Simulation summary

compound & symmetry & system & method & remark & result \\
\hline
rhombohedral ordered AlP$_{0.5}$As$_{0.25}$Sb$_{0.25}$ & R3m & - & DFT-LDA & - & V/N 22.5 Å3/atom \\
BaMgAg2V2O8 & P-3 & +0.75% uniaxial strain along [1-100] & PET-OMAD-S (machine-learned potential) & - & energy relative to the unstrained structure 0.211 meV per atom; uniaxial stress (tension positive) 0.674 GPa \\
monoclinic Ta$_{4}$NiIr$_{7}$ & C2/m & -1% (001) biaxial strain & OFR2 & - & electronic density of states near the Fermi level (within about 0.4 eV) 0.569 states/eV per atom \\
Li2InAlSeS3 & P1 & - & BEEF-vdW & - & V/N 22.5 Å3/atom \\
orthorhombic BaTiMnP$_{2}$O & Pmmm & same cell size and shape as BaTiMnAs$_{2}$O & r2SCAN meta-GGA & - & lowest optical phonon frequency at Γ (imaginary shown as negative) 57.78 1/cm \\
cubic AgCaCoH$_{6}$ & F$\bar{4}$3m & - & LAK & - & directionally averaged hole effective mass (harmonic mean) 1.640 m_0 \\
tetragonal V$_{8}$Pd & I4/mmm & - & r2SCAN+SOC & - & electronic density of states near the Fermi level (within about 0.2 eV) 0.999 states/eV per atom \\
TlCoCl3 & P63/mmc & -1.6% biaxial strain in the (10-10) plane & DFT (PBEsol) & without LO-TO splitting & top zone-centre optical mode 275 1/cm \\
tetragonal LaSeO & I4/mmm & - & PET-OMAD-S+D3(BJ) (machine-learned potential) & - & lowest optical phonon frequency at Γ (imaginary shown as negative) 48.81 1/cm; average κ$_{L}$ at 300 K 4.472 W/mK; κ$_{L}$ (⊥ c, 300 K) 5.967 W/mK; c-axis lattice thermal conductivity at 300 K 1.484 W/mK; directionally averaged lattice thermal conductivity at 300 K without isotope scattering 4.526 W/mK \\
cubic OsIr$_{7}$ & Fm$\bar{3}$m & - & SevenNet-0 (machine-learned potential) & without LO-TO splitting & top zone-centre optical mode 108 1/cm \\
Nb2Mo & Cmcm & - & r2SCAN meta-GGA & - & V/N 17.1 Å3/atom \\
tetragonal SrCa$_{2}$Si & P4/mmm & same cell size and shape as SrCa$_{2}$Ga & HSE06 hybrid DFT & - & electronic density of states near the Fermi level (within about 0.2 eV) 0.763 states/eV per atom; Fermi-surface average of v$_{F}$ 4.229 10⁵ m/s \\